Simulation summary

r2SCAN meta-GGA gives Ta2NbAu (P4/mmm) an unscreened intraband plasma energy of 5.01 eV, a smallest principal value of unscreened ħω_p of 4.89 eV, a lowest plasmon energy ħω_pl of 14.60 eV, a LSPR quality factor −ε′/ε″ (λ = 633 nm) of 0.21, a fraction of incident sunlight absorbed by an opaque specimen of 38 % and a daylight transmittance of a 10 nm film of 23 %. r2SCAN meta-GGA gives La3Cu7Zn2 (R-3m) (remark: metallic, and in good metals electrons carry most of the heat) a Pugh's ductility index (B/G) of 2.85, a longitudinal sound velocity vL of 3.91 km s⁻¹, a shear sound velocity of 1.91 km s⁻¹, a mean sound velocity vm of 2.15 km s⁻¹, a Debye temperature θD of 247 K and a minimum lattice thermal conductivity κ_min of 0.64 W/(m K). r2SCAN meta-GGA predicts that ScAgGaSn (Pmmm) has a number of electrons in occupied 3d states per Sc atom of 2.0, an occupied Sc 3d band center relative to the Fermi level of -1.96 eV, a number of electrons in occupied 4d states per Ag atom of 9.8, an occupied Ag 4d band center relative to the Fermi level of -5.28 eV, a number of electrons in occupied 4s states per Ga atom of 1.3 and an occupied Ga 4s band center relative to the Fermi level of -6.25 eV. r2SCAN meta-GGA gives Ca2Pd12As7 (P-3) a number of electrons in occupied 4d states per Pd atom of 9.2, an occupied Pd 4d band center relative to the Fermi level of -3.43 eV, a number of electrons in occupied 4s states per As atom of 1.6, an occupied As 4s band center relative to the Fermi level of -11.98 eV, a number of electrons in occupied 4p states per As atom of 3.7 and an occupied As 4p band center relative to the Fermi level of -4.41 eV. r2SCAN meta-GGA gives Ca3Rh2Ga4 (C2/m) a C44 of 32.6 GPa, a C55 of 18.1 GPa, a C66 of 40.9 GPa, a C15 of 7.6 GPa, a C25 of -7.8 GPa and a C35 of -6.0 GPa. r2SCAN meta-GGA predicts that LaRhAu2 (C2/c) (remark: elastically unstable) has a density of 12.5 g/cm³. r2SCAN meta-GGA predicts that PbTh(PO4)2 (P-1) has an electron effective mass along an axis tilted 19 degrees from [1−10] of 36 m_0 and an electron effective mass along an axis tilted 24 degrees from [11−1] of 41 m_0. r2SCAN meta-GGA gives Y3RhPt2Zn2In (Amm2) a volume per atom of 20.1 Å³ per atom. r2SCAN meta-GGA predicts that Ba2Ga4Al (P21/m) has a reflectivity (450 nm) of 62 %, a reflectivity (550 nm) of 61 %, a reflectivity (633 nm) of 60 % and a reflectivity (650 nm) of 59 %. r2SCAN with spin–orbit coupling predicts that Ti6VIn (R-3m) has a magnetic polarization J (spin only) of 0.37 T. r2SCAN meta-GGA gives Ba2AgIrO6 (Fm-3m) an average partial charge on silver by Bader partitioning of 1.04 e, an average partial charge on barium by Bader partitioning of 1.62 e, an average partial charge on iridium by Bader partitioning of 2.23 e and an average partial charge on oxygen by Bader partitioning of -1.09 e. r2SCAN+rVV10 predicts that SrCaAsI (R3m) has a shortest Ca–As distance of 2.93 angstrom, a shortest Sr–As distance of 3.05 angstrom and a shortest Ca–I distance of 3.42 angstrom. r2SCAN+U gives BaCo(SO4)2 (P-1) an energy offset ΔE to the next same-spin valence band of 0.12 eV. r2SCAN+U predicts that La2CuRuO6 (P-1) has a calculated lowest direct bandgap of 0.50 eV. r2SCAN meta-GGA gives Sc5Zn2Ga5 (Immm) a volume-normalised absorption cross-section of a small spherical particle in water over 400–700 nm of 14 μm²/μm³ and a volume-normalised absorption cross-section of a small spherical particle in water over 700–1350 nm of 4.0 μm²/μm³. r2SCAN+rVV10 predicts that Y4IrTe2S (P2/m) has a shortest Y–Ir distance of 2.75 angstrom, a shortest Y–S distance of 2.83 angstrom and a shortest Y–Te distance of 3.10 angstrom.